DFT results

| formula | space group | method | result |
|---|---|---|---|
| YAlO2S | P4mm | DFT-r2SCAN | CBM effective mass 0.51 m_e |
| Ca3Mg2In3 | Immm | DFT-r2SCAN | average QTAIM atomic volume of Ca 16.0 Å³; average QTAIM atomic volume of Mg 11.4 Å³; average QTAIM atomic volume of In 46.8 Å³ |
| W3Ni2Ir2 | Cmmm | DFT-r2SCAN | real part of the dielectric constant at a wavelength of 633 nm -0.71; imaginary part of the dielectric constant at a wavelength of 633 nm 34 |
| Cs2ZrBi2 | Ibam | r²SCAN+rVV10 | Bi 6p electron count per atom (filled states) 4.1; occupied Bi 6p band center relative to the valence band maximum -1.57 eV |